Computed values

Crystal  System  Method  Remark  Result
boron-doped tetragonal HfO2 (space group P42/nmc) with B on 6.25% of its cation sites and compensating vacancies on 1.56% of its O sites  no applied stress, one SQS realization with cell contents Hf30B2O63  r2SCAN+rVV10  the tetragonal cell is distorted, and is tetragonal only on average  mean Born effective charge on B atoms 2.60 e; mean Born effective charge on Hf atoms 5.17 e; mean Born effective charge on O atoms -2.55 e
B-doped monoclinic Hf0.5Zr0.5O2 (P21/c) with B on 6.25% of cation sites and charge-compensating vacancies on 1.56% of O sites  no applied stress, one SQS realization with cell contents Hf15Zr15B2O63  r2SCAN+rVV10  -  mean Born effective charge on B atoms 2.49 e; mean Born effective charge on Hf atoms 5.17 e; mean Born effective charge on Zr atoms 5.18 e; mean Born effective charge on O atoms -2.54 e
B-doped monoclinic Hf0.5Zr0.5O2 (P21/c) with B on 12.5% of cation sites and charge-compensating vacancies on 3.12% of O sites  no applied stress, one SQS realization with cell contents Hf14Zr14B4O62  r2SCAN+rVV10  -  mean Born effective charge on B atoms 2.58 e; mean Born effective charge on Hf atoms 5.09 e; mean Born effective charge on Zr atoms 5.15 e; mean Born effective charge on O atoms -2.48 e